Task: estimate the r2SCAN+U result for monoclinic Mo1 Nb1 O6 Sr2 in #12.
Answer: net spin moment 0.00 μB per atom

Q: What does r2SCAN meta-GGA give for monoclinic Ag1 Cu1 F5 Na1 in #15?
A: The net spin moment is 0.00 μB per atom.

Task: estimate the r2SCAN+rVV10 result for Na3NpSb3Se8 in R-3m.
Answer: net spin moment 0.00 μB per atom

Task: estimate the r2SCAN+rVV10 result for rhombohedral Br6 Gd1 Li1 Na2 in #146.
Answer: net spin moment 0.70 μB per atom

Q: What does r2SCAN+rVV10 give for NaLi2PuBr8 in P-1?
A: The net spin moment is 0.00 μB per atom.

Q: What does r2SCAN meta-GGA give for tetragonal Au1 N1 Nb1 Ti2 in #123?
A: The net spin moment is 0.06 μB per atom.

Task: estimate the r2SCAN+U result for MnInGaF6 in P312.
Answer: net spin moment 0.56 μB per atom

Q: What does r2SCAN+U+rVV10 give for Rb2CuVBr6 in P-3m1?
A: The net spin moment is 0.20 μB per atom.

Task: estimate the r2SCAN+rVV10 result for monoclinic I6 K1 Np1 in #12.
Answer: net spin moment 0.00 μB per atom

Task: estimate the r2SCAN meta-GGA result for tetragonal Ni1 Rh5 Zn4 in #123.
Answer: net spin moment 0.25 μB per atom

Task: estimate the r2SCAN meta-GGA result for orthorhombic Gd6 Ni2 Sn1 in #71.
Answer: net spin moment 0.00 μB per atom

Task: estimate the r2SCAN meta-GGA result for tetragonal Hf5 Mn4 Ni1 in #123.
Answer: net spin moment 0.00 μB per atom

Q: What does r2SCAN meta-GGA give for monoclinic Co2 Ni3 in #12?
A: The net spin moment is 1.16 μB per atom.

Q: What does r2SCAN meta-GGA give for CrCo2Rh in I-4m2?
A: The net spin moment is 0.25 μB per atom.

Q: What does r2SCAN meta-GGA give for Ba2Sr3Zn4 in P21/c?
A: The net spin moment is 0.03 μB per atom.

Q: What does r2SCAN meta-GGA give for BaRu3O9 in P21/m?
A: The net spin moment is 0.00 μB per atom.

Q: What does r2SCAN meta-GGA give for Fe3Co5 in C2?
A: The net spin moment is 2.27 μB per atom.

Q: What does r2SCAN meta-GGA give for BiGa2RuO8 in Cmmm?
A: The net spin moment is 0.00 μB per atom.

Q: What does r2SCAN meta-GGA give for cubic Cu1 K4 O12 Pu3 in #229?
A: The net spin moment is 0.17 μB per atom.

Q: What does r2SCAN meta-GGA give for tetragonal Mn3 Pt12 Ru1 in #123?
A: The net spin moment is 1.12 μB per atom.

Task: estimate the r2SCAN meta-GGA result for tetragonal Se4 V2 Zn1 in #141.
Answer: net spin moment 0.57 μB per atom

Task: estimate the r2SCAN meta-GGA result for orthorhombic Al1 Ir1 O4 in #65.
Answer: net spin moment 0.00 μB per atom

Q: What does r2SCAN+U give for rhombohedral Fe1 Nb1 Ni2 O6 in #146?
A: The net spin moment is 0.00 μB per atom.

Task: estimate the r2SCAN+U result for monoclinic Al1 Ga2 O6 V1 in #15.
Answer: net spin moment 0.00 μB per atom